## Si5C (I-4m2), P substituting for Si (site 2 of 3), 1 in 45
GFN1-xTB (tight binding) results
density of states within about 0.4 eV of the Fermi level: 0.124 states/eV per atom

## La$_2$Pd$_2$Cd (P4/mbm), neutral Pd self-interstitial, 30-site supercell
PBEsol results
density of states within about 0.4 eV of the Fermi level: 0.604 states/eV per atom

## NiAl (R-3m), under +1.6% of biaxial strain in the (0001) plane ({111} on the underlying cubic axes)
r²SCAN+rVV10 results
density of states within about 0.4 eV of the Fermi level: 0.444 states/eV per atom

## V$_5$S$_4$ (I4/m)
PBE results
density of states within about 0.4 eV of the Fermi level: 0.644 states/eV per atom

## NbW$_3$TeS$_3$Se$_4$, isolated sheet
LDA results
density of states within about 0.4 eV of the Fermi level: 0.452 states/eV per atom

## Mn$_3$Co$_2$Ni$_7$ (P2/m)
r²SCAN results
density of states within about 0.4 eV of the Fermi level: 0.621 states/eV per atom
spin polarisation near the Fermi level: -42.41 %
largest spin moment on one atom: 3.548 μB

## Hf3TiC4 (R-3m), N substituting for C (next to 3 Hf and 3 Ti), 1 in 16
PBE results
density of states within about 0.4 eV of the Fermi level: 0.164 states/eV per atom

## Si$_5$C$_4$Ge (Imm2), substitutional B impurity at the C site (site 1 of 2), B doping level: 12.5%
TPSS results
density of states within about 0.4 eV of the Fermi level: 0.044 states/eV per atom

## pyrite-type gold diantimonide, neutral Sb-on-Au antisite defect, 24-site supercell
PBEsol results
density of states within about 0.4 eV of the Fermi level: 0.382 states/eV per atom

## palladium diselenide (Pbca), substitutional Bi impurity at the Se site, on 1 of 16 sublattice sites
r²SCAN+rVV10 results
density of states within about 0.4 eV of the Fermi level: 0.519 states/eV per atom

## WMoTe4, sheet
PBEsol results
density of states within about 0.4 eV of the Fermi level: 0.251 states/eV per atom

## Ru$_3$IrO$_8$ (Pmmm)
TPSS results
density of states within about 0.4 eV of the Fermi level: 0.553 states/eV per atom

## In (Im-3m), Ag substituting for In, 1 in 32
PBE results
remark: doubtful
density of states within about 0.4 eV of the Fermi level: 0.463 states/eV per atom

## AgCuIn$_4$ (I422)
PW91 results
density of states within about 0.4 eV of the Fermi level: 0.373 states/eV per atom

## tantalum disilicide (P3$_2$12), substitutional Al impurity at the Si site, on 1 of 18 sublattice sites
r²SCAN results
density of states within about 0.4 eV of the Fermi level: 0.277 states/eV per atom

## Mn$_3$Co$_3$S$_2$O$_4$ (C2/m)
r²SCAN results
density of states within about 0.4 eV of the Fermi level: 0.572 states/eV per atom
spin polarisation near the Fermi level: -11.88 %
largest spin moment on one atom: 3.435 μB

## ScHfCu$_2$ (P4/mmm)
rev-vdW-DF2 results
density of states within about 0.4 eV of the Fermi level: 0.995 states/eV per atom

## niobium, substitutional Zr impurity, on 1 of 32 sublattice sites
PBEsol results
remark: doubtful
density of states within about 0.4 eV of the Fermi level: 1.375 states/eV per atom

## CaGa (Cmcm)
RPBE results
density of states within about 0.4 eV of the Fermi level: 0.491 states/eV per atom

## Hf$_2$Ti$_5$N$_7$ (P-1)
r²SCAN+SOC results
density of states within about 0.4 eV of the Fermi level: 0.384 states/eV per atom

## TaNbCo$_4$ (F-43m), substitutional Al impurity at the Co site, on 1 of 16 sublattice sites
PBE results
density of states within about 0.4 eV of the Fermi level: 1.452 states/eV per atom
largest spin moment on one atom: 0.002 μB

## Sn$_7$Ge (P-43m), substitutional P impurity at the Ge site, on 1 of 4 sublattice sites
r²SCAN results
density of states within about 0.4 eV of the Fermi level: 0.124 states/eV per atom

## full-Heusler LiPd$_2$Ge, substitutional Al impurity at the Ge site, Al doping level: 25%
rSCAN results
density of states within about 0.4 eV of the Fermi level: 0.427 states/eV per atom

## GeSiCSn (P63mc), Al substituting for Ge, 1 in 8
vdW-DF-cx results
density of states within about 0.4 eV of the Fermi level: 0.103 states/eV per atom

## Ga$_3$AsSb$_2$ (P3m1), neutral As-on-Sb antisite defect (site 1 of 2), biaxially strained by +3% in the (0001) plane ({111} in cubic notation), cell of 24 atoms
rSCAN results
remark: doubtful
density of states within about 0.4 eV of the Fermi level: 0.036 states/eV per atom

## TiSn$_2$Se$_6$ (R-3), neutral Li interstitial, 36-site supercell
optB88-vdW results
density of states within about 0.4 eV of the Fermi level: 0.411 states/eV per atom

## MgAg$_2$Cd (Fm-3m), neutral Cd-on-Mg antisite defect, 32-site supercell
r²SCAN results
density of states within about 0.4 eV of the Fermi level: 0.267 states/eV per atom

## HfTa$_2$C$_3$ (I4/mmm)
PBEsol results
density of states within about 0.4 eV of the Fermi level: 0.290 states/eV per atom

## W$_2$GeSi$_3$ (Cmmm)
r²SCAN+SOC results
density of states within about 0.4 eV of the Fermi level: 0.126 states/eV per atom

## Si$_4$GeC$_3$ (P3m1)
LDA results
density of states within about 0.4 eV of the Fermi level: 0.218 states/eV per atom

## IrO2 (P42/mnm)
r²SCAN results
density of states within about 0.4 eV of the Fermi level: 0.465 states/eV per atom

## TiNbO$_4$ (P-42$_1$m)
PBEsol results
density of states within about 0.4 eV of the Fermi level: 0.522 states/eV per atom